low-density SiO₂ glass, one H2 molecule, at the saddle point of the hop through one cell's limiting aperture, a ring window of 10 Si and 10 O atoms, centered 2.84 Å from the closest atom of the undeformed glass, nearest contact H–O 2.56 Å / r2SCAN+rVV10 (remark: the glass is a bond-switching model; the top is approximate, as no saddle converged) / harmonic wavenumber ν̃ of the highest-frequency guest mode in a rigid glass matrix 4390 cm⁻¹ / 2nd highest guest harmonic frequency in the frozen-host approximation 310 cm⁻¹ / 3rd highest harmonic frequency of the guest (host atoms fixed) 180 cm⁻¹ / 4th highest harmonic normal-mode frequency of the gas species with the glass network fixed 150 cm⁻¹
W(100) without adsorbates, one impact of a neutral 25 eV He atom, incident along the normal, on a line that passes 1.87 Å from W at the top and 0.60 Å from W 1.5 Å below the top, slab at 0 K, at the moment of the greatest force on the projectile / r2SCAN (remark: not checked against measurements; one trajectory, not a mean) / E_pot relative to the resting slab plus the isolated projectile 17.55 eV
(Al, Ta)-codoped t-ZrO₂ (P42/nmc) with dopants on 6.25% and 6.25% of cation sites, respectively, polar-phase (001) in-plane lattice, ε∥ = 0%, this phase in its lowest-energy epitaxial orientation, single quasirandom Zr₂₈Al₂Ta₂O₆₄ supercell / r2SCAN+rVV10 (remark: the tetragonal cell is distorted, and is tetragonal only on average) / mean Bader charge on Al atoms 2.59 e / mean Bader charge on Zr atoms 2.69 e / mean Bader charge on Ta atoms 3.04 e / mean Bader charge on O atoms -1.35 e
CH₂CCH* fragmentation step giving CH₂C* + CH* on an Ir(111) slab / r2SCAN+rVV10//rev-vdW-DF2 (remark: the same calculation in rev-vdW-DF2 missed its lab check) / activation energy (Ea) relative to the adsorbed reactant state 0.75 eV
adsorbed RhCl3 on Rh(211) / detailed balance with unit sticking on rev-vdW-DF2 (remark: this method missed its lab check on binding energies; some starts fell apart, so it may be short-lived) / log10 of the desorption rate constant in s⁻¹ at 200 °C -47.2 / log10 of the desorption rate constant in s⁻¹ at 300 °C -35.8 / log10 of the desorption rate constant in s⁻¹ at 400 °C -27.9
low-density a-InGaZnO₄ model with ρ = 5.53 g·cm⁻³, O atom (neighbours Ga at 1.82 Å (which has 4 O), In at 2.04 Å (5 O), In at 2.26 Å (4 O); 3.21 Å from the defect) at an O vacancy (charge 0; the missing O was bonded to 2 In and 1 Ga; nearest metals In at 1.9 Å, In at 2.0 Å, Ga at 2.9 Å, Zn at 3.9 Å and Zn at 4.0 Å) / r2SCAN (remark: not checked against measurements; a learned potential made the glass; with the core hole its sign may differ) / O 1s BE shift (initial state only) vs. mean O BE of the defect-free film -0.46 eV / initial-state chemical shift of the O 1s XPS binding energy from the same atom's defect-free value -0.43 eV
an adlayer of PF3 on Mo(110), 1.12 nm² cell / optB88-vdW//rev-vdW-DF2 (remark: at best metastable in rev-vdW-DF2; a forced packing, past saturation) / E_ads per adsorbate at 7.1 nm⁻² (average, negative = bound) -0.81 eV
clean (001) surface of monoclinic HfO₂, ordered monolayer of the thiol C12H10S (R-SH → RS* + H*, R = biphenyl-4-yl, H* on a surface anion), Γ = 2.53 molecules nm⁻², 2/cell / r2SCAN+rVV10 on rev-vdW-DF2 geometries (remark: not checked against measurements; includes a rearrangement of the surface) / monolayer formation energy per molecule from the uncoated substrate and the vapor (negative values favorable) -2.52 eV
amorphous In-Ga-Zn-O (In:Ga:Zn = 2:1:1), Zn atom (bonded to 4 O; 3.73 Å from the defect) at an O vacancy holding one H (charge -1; as H on metal; the missing O was bonded to 4 In; nearest metals In at 1.9 Å, In at 2.4 Å, In at 2.7 Å, In at 2.9 Å and In at 3.5 Å) / HSE06 on r2SCAN geometries (remark: such values missed their lab check; a learned potential made the glass; it may ionize in a larger cell; metals trap two of the electrons, and in HSE06 such forms are almost never as stable as charge +1) / C_Q (e²qQ/h) of ⁶⁷Zn 20.8 MHz
aluminum nitride (AlN), Re dopant on an Al site, most stable geometry for each charge state / DD-r2SCAN (remark: not checked against measurements) / relaxation volume in charge state 0 4.3 Å³ / dE_f/dε for biaxial strain in the (001) plane, tension positive, q = 0 -178 meV/% / slope of defect formation energy vs. axial tensile strain, uniaxial stress in the [100] direction, q = 0 -63 meV/%
zinc oxide (ZnO), vacancy on O's site, defect charge +2, conc. 1E20 cm-3, temp. 300 K, relaxation-time approx., w/o free-carrier scattering / r2SCAN + T-matrix and Boltzmann transport (remark: this method missed its lab check on dopants that give free carriers; the defect's scattering is probably a little low; a lower structure may have been missed; this charge state may not be the stable one) / phonon frequency f_50 at 50% of the accumulated κph 1.8 THz / phonon mean free path Λ corresponding to a normalized cumulative thermal conductivity of 50% 68 nm
Si(OH)₃-OCH₃ (solvent: water), prior to attack on the bond marked by the dash / B3LYP-D4/C-PCM / d(Si–O) for the bond to the leaving group 1.628 Å
gaseous TeOBr⁻, singlet, anion of: bromooxotellurium / r2SCAN-D4//ωB97X-D3(BJ) (remark: a ground state's spin is unsure) / singlet–triplet splitting ΔEST (triplet minus singlet, no ZPE) -0.09 eV
β-Si3N4(0001) with 6.0 Si-H and 6.0 NH per nm², O atom (in OH; bonded to H, and to Si of the surface; donating an H bond to N) of reacted atomic O (turned into OH (with H from the slab, on Si)), surface coverage 0.67 nm⁻² / HSE06 ΔSCF on r2SCAN+rVV10 geometries (remark: not checked against measurements; other products may be lower) / EB(O 1s) − EB(O 1s of O bonded to 2 H in gas-phase H₂O) -3.47 eV
the gas-phase dissociative ionization e⁻ + BMe2(NH3) → BMe2⁺ + NH3 + 2 e⁻ / B2GP-PLYP-D3(BJ)//ωB97X-D3(BJ) (remark: not checked against measurements) / thermodynamic threshold (T = 0 K) 6.76 eV
diffusion of the interstitial C in bulk θ-CuAl2 / r2SCAN (remark: not checked against measurements) / activation energy for migration 0.85 eV
amorphous ternary oxide containing indium and zinc in a mole ratio of 2 to 1, In atom (bonded to 4 O; 3.65 Å from the defect) at interstitial H (charge -1; as H on metal; nearest metals In at 1.8 Å, In at 1.9 Å, Zn at 2.9 Å, In at 3.0 Å and Zn at 3.4 Å) / r2SCAN (remark: such values missed their lab check, which had only other elements; a learned potential made the glass; usually not the lowest form at this charge) / C_Q(¹¹⁵In) -205 MHz / quadrupolar asymmetry parameter ηQ 0.25
a 3-atom Ir cluster on monolayer WSe2, lowest form found, unreacted with the surface / r2SCAN+rVV10 (remark: this method missed its lab check) / Eb = [n E_adatom/slab − E_cluster/slab − (n − 1) E_slab]/n 1.24 eV / E/atom above the bulk metal 3.80 eV / average energy per atom needed to remove all atoms of the cluster from the surface to vacuum as free atoms 3.78 eV
amorphous Al₂O₃ with 7.2 F/nm², ligand transfer F* + AlCl(CH3)2 → Cl* + AlF(CH3)2, which hands Cl to a top Al atom (originally bonded to 2 O and 2 F), A = 1.11 nm² per surface cell / transition-state theory on RPBE//r2SCAN+rVV10 (remark: r2SCAN+rVV10 missed its lab check on barriers; a higher saddle may lie on the way; one patch of a glass that a learned potential made; the products lie above the transition state; the surface is metastable, as it has a lower form) / log10 of the unimolecular rate constant in s⁻¹ at 150 °C, adsorbed state to transition state 4.0 / log10 of the unimolecular rate constant in s⁻¹ at 250 °C, adsorbed state to transition state 5.7 / log10 of the unimolecular rate constant in s⁻¹ at 350 °C, adsorbed state to transition state 6.8
oxidation of the Ge–Ge bond in the germanium cluster model Ge(GeH₃)F₂–GeH₃ by peracetic acid in aqueous solution, reactants plus 3 explicit H2O, etchant conc. 1 M, multistep oxidative route / ωB97M-V/C-PCM//B3LYP-D4 (remark: this method missed its lab check; ωB97M-V's barriers for Ge and SiGe are far above those from measured etch rates) / largest free energy barrier at 25 °C measured from the reactants or any preceding minimum 122.4 kJ mol⁻¹ / base-10 logarithm of the per-bond Eyring rate in s⁻¹ at 25 °C and an etchant concentration of 1 mol L⁻¹ -8.6
C in Fd-3m, Al on C's site next to interstitial H, charge 0 / r2SCAN (remark: such values missed their lab check) / initial-state ΔBE(C 1s) vs. defect-free crystal (single atom at r = 1.4 Å from defect center) -0.09 eV / initial-state ΔBE(C 1s) vs. defect-free crystal (single atom at r = 1.6 Å from defect center) -1.76 eV / mean initial-state C 1s binding energy shift of 2 atoms at 2.1 Å from the defect centre, relative to the pristine crystal -2.13 eV / carbon 1s initial-state chemical shift in binding energy, referenced to the perfect lattice and averaged over the 2 atoms in the lower-valued of 2 distinct sets lying 2.3 Å from the centre of the defect 0.02 eV / mean C 1s BE shift vs. defect-free bulk in the initial-state approximation (2 atoms 2.3 Å from the defect centre, higher-valued of 2 groups at this distance) 0.24 eV / initial-state ΔBE(C 1s) vs. defect-free crystal (single atom at r = 2.5 Å from defect center) 0.65 eV
gas-phase silylation Ti(N(CH3)2)3Cp + Si2H6 → Ti(N(CH3)2)2(SiH3)Cp + SiH3N(CH3)2 / transition-state theory with Eckart tunneling on ωB97M-V//ωB97X-D3(BJ) (remark: not checked against measurements) / log10 of the high-pressure-limit rate constant (cm³ molecule⁻¹ s⁻¹) at 100 °C -35.1 / log10 of the high-pressure-limit rate constant (cm³ molecule⁻¹ s⁻¹) at 200 °C -31.5 / log10 of the high-pressure-limit rate constant (cm³ molecule⁻¹ s⁻¹) at 300 °C -29.0 / log10 of the high-pressure-limit rate constant (cm³ molecule⁻¹ s⁻¹) at 400 °C -27.3
aluminum arsenide (AlAs) in F4̄3m, slip by 1/2[1-10] on (111), shuffle set, 2% biaxial compressive strain in the slip plane / PBEsol on r2SCAN geometries (remark: not checked against measurements) / unstable stacking energy, atoms relaxed laterally as well as along the fault normal 829 mJ/m²
bare TiN(100), full inhibitor layer of butanoic acid (bound by nPrCOOH → C4H7O2* + ½ H2), 1.78 nm² cell, 5.6 molecules per nm² / rev-vdW-DF2//r2SCAN+rVV10 (remark: r2SCAN+rVV10 missed its lab check on layers' densities and losses; its electronic state is in doubt) / mean energy of reaction per molecule -2.31 eV / reaction energy for re-adsorption of the most weakly bound molecule -1.82 eV
silicon (Si), substitutional S / r2SCAN with HSE06 band edges / (+2/+1) charge transition level above the VBM 0.41 eV / (+2/+1) charge transition level below the CBM 0.73 eV / (+1/0) charge transition level above the VBM 0.83 eV / donor ionization energy (+1/0) 0.31 eV [experiment: Si (Fd-3m): defect level below the conduction band 0.59 eV (for S, double donor, +/2+ transition, substitutional), defect level below the conduction band 0.3 eV (single crystal, for S, deep double donor), defect level below the conduction band 0.3 eV (single crystal, for S, S0 level (neutral sulfur), donor, thermal emission activation energy, DLTS Arrhenius plot), defect level below the conduction band 0.3 eV (for S, donor, dilute sulfur doping)]
isolated neutral O–Y atom pair, zero of energy at infinitely separated atoms, lowest electronic state obtained / scalar-relativistic r2SCAN (remark: not checked against measurements) / interatomic potential energy U(r) at r = 0.15 Å 10305.3 eV / interatomic potential energy U(r) at r = 0.2 Å 6037.4 eV / interatomic potential energy U(r) at r = 0.25 Å 3855.7 eV / interatomic potential energy U(r) at r = 0.3 Å 2539.9 eV / interatomic potential energy U(r) at r = 0.35 Å 1729.6 eV / interatomic potential energy U(r) at r = 0.4 Å 1217.0 eV
Zr₂Ag in I4/mmm, relaxed using the r2SCAN functional / LAK / (ρ₀λ)_a, constant mean free path 18.5 ×10⁻¹⁶ Ω m² / ρ₀λ product along c (constant mean free path approximation) 17.4 ×10⁻¹⁶ Ω m² / ρ×λ figure of merit (constant mean free path, from the isotropic average of the conductivity tensor) 18.1 ×10⁻¹⁶ Ω m²
third transition state in the aqueous cleavage of the Si-N bond of Si(NH2)2-NH in the ring Si(NH2)2NH(SiH2NH)2 (a cluster model of silicon nitride) by HF2⁻, 3 further explicit waters, etchant at 1 mol/L, associative path; at this point: H transfer / B3LYP-D4/C-PCM / d(Si–N) for the bond to the leaving group 2.007 Å / absolute value of the imaginary frequency 834 cm⁻¹
V_O–F complex near the Si(001)/HfO₂ interface, 0.3 Å into the amorphous HfO2 from interface 1, the upper (001) face of Si against HfO2 / HISS (remark: one site in one model; a metastable level in HSE06; the same calculation in HSE06 missed its lab check) / 0/-1 CTL with respect to the VBM of Si 1.04 eV
net deposition reaction NbCl₅ (g) + 13⁄4 SiH₃N(CH₃)₂ (g) -> NbSi₂ (s) + 5⁄4 SiCl₄ (g) + 13⁄4 CH₃NCH₂ (g) + 13⁄2 H₂ (g) / RPBE//rev-vdW-DF2 (remark: this method missed its lab check, putting depositions too far uphill) / electronic reaction energy ΔEr 2.12 eV / reaction Gibbs energy at 200 °C with all gaseous species at partial pressures of 1 bar -2.36 eV / reaction Gibbs energy at 300 °C with all gaseous species at partial pressures of 1 bar -3.14 eV / reaction Gibbs energy at 400 °C with all gaseous species at partial pressures of 1 bar -3.92 eV
aqueous cleavage of the Si-N bond of Si(NH2)2(OH)-NHSiH3 (a cluster model of silicon nitride) by water (helped by acetic acid), 3 added explicit waters, c(etchant) = 1 mol/L, along the associative path / ωB97M-V/SMD//B3LYP-D4 (remark: this method missed its lab check; probably overstates the barrier, as another protonated group would leave first; ωB97M-V's Si-N barriers are far below those from measured etch rates) / gas-phase electronic component of the free-energy barrier at 25 °C 22.8 kJ mol⁻¹ / continuum solvation contribution to the Gibbs energy of activation at 25 °C 27.0 kJ mol⁻¹ / ΔZPE term of the free-energy barrier ΔG‡ at 25 °C -12.0 kJ mol⁻¹ / thermal enthalpy term in the activation free energy at 25 °C -3.5 kJ mol⁻¹ / entropic contribution (−TΔS‡) to the Gibbs free energy of activation at 25 °C 8.4 kJ mol⁻¹
Al3Sc, (243) surface, L12 structure, unreconstructed, vicinal to (111), lowest-energy edge termination in PBEsol at midway chemical potentials, whose least coordinated atom is Sc with 6 neighbours, with 0.33 more Sc atoms per period than the crystal and its terraces would have / LDA on rescaled PBEsol geometries (remark: not checked against measurements) / surface energy per unit area (chemical potentials midway between the pure elements' limits) 1.68 J m-2